Calculated properties

crystal  case  theory  H-H distance at the transition state (a bond that the reaction forms) [Å]  saddle-point distance R(Sn···H) of the bond broken in the reaction [Å]  saddle-point distance R(Ge···H) of the bond broken in the reaction [Å]
otherwise H-covered Si(001)-2×1  reaction SnH3* + H* → SnH2* + H2(g) (elimination from an adsorbed fragment; the group's H leaves with the other site's H) at the two atoms of one dimer (Ge-SnH3 and Ge-H), 2.36 nm² cell  r2SCAN+rVV10  0.78  2.39  2.62